DFT-r2SCAN gives a (101)-oriented Ti₄O₅ surface (I4/m, No. 87) (outermost layer O, subsurface Ti) a surface formation energy of 1.52 J/m^2.
r2SCAN with HSE06 band edges gives Si on Be's site in MgBeSi2P4 (I-4) (remark: further charges may be stable) an E(2+/+) - E_VBM of 1.37 eV, an E_CBM - E(2+/+) of 0.61 eV, an E(+/0) - E_VBM of 1.84 eV and an E_CBM - E(+/0) of 0.14 eV.
r2SCAN+rVV10 gives a (010)-oriented AsOF surface (Cc, No. 9) (outermost layer AsF, subsurface O, from the bulk band edges) a valence band maximum below the vacuum level of 6.79 eV.
r2SCAN+rVV10 predicts that the (20-1) surface of MnNb2Te6 (C2/m) (ending in Te over 2 Te) has a local moment on the manganese atoms nearest the surface of 3.51 Bohr magnetons.
DFT-r2SCAN gives the neutral V_Ti defect in Ti₂InC (P6₃/mmc, No. 194) (Ti-rich) an unrelaxed E_form of 5.42 eV and a net magnetic moment change Δμ of 0.0 Bohr magnetons.
r2SCAN+rVV10 gives a dilute Ge solute in rhombohedral elemental bismuth (remark: it replaces Bi) a solution energy E_sol (elemental solute reference) of 0.62 eV, a dissolution enthalpy under solute-saturated conditions of 0.62 eV and a solute misfit volume of -15.7 Å³ per solute atom.
r2SCAN+rVV10 with HSE06 band edges predicts that the Sb_Te defect in LaGaTe₂ (P2₁/m, No. 11) (site 2e at 0.72 0.25 0.93, in the growth that favours it most) (remark: further charges may be stable) has a defect formation energy at mid-gap of 0.54 eV.
r2SCAN+rVV10 gives a (101̄3)-oriented PtP₂O₆F₂ surface (P3̄, No. 147) (outermost layer F, subsurface a half-occupied layer of O, P (out of PtP₂), a half-occupied layer of O, F, O, a half-occupied layer of O, PtP (out of PtP₂), a half-occupied layer of O, F, O, O and 2 O, from the bulk band edges) a valence band maximum below the vacuum level of 7.82 eV.